a mean-field microkinetic model on optB88-vdW//rev-vdW-DF2 (worse than guessing on published processes) run on thermal ALD of CoSi2 on Si-terminated CoSi2(111) from CoCp(CO)2, then SiH2Cl2, doses: 10 Pa for 2 s then 100 Pa for 10 s, with 5 s purges (remark: this model missed its lab check; growth from the precursor alone may be false; the model has no sink for the precursor's carbon, so any that stays limits growth; some by-products' volatility is assumed; no growth of CoSi2, with solid C favoured; that may be false, as this functional puts deposition too far uphill; not yet steady) finished: net GPC (Co, 200 °C) = 0.014 atoms/nm², net GPC (Co, 300 °C) = 0.019 atoms/nm², net GPC (Si, 300 °C) = 0.037 atoms/nm²